Computed values

r2SCAN+rVV10 predicts that the (110) surface of orthorhombic rubidium palladium phosphide (Rb$_2$PdP$_2$) [Cmcm] has an E$_{surf}$ of 0.4 J/m^2.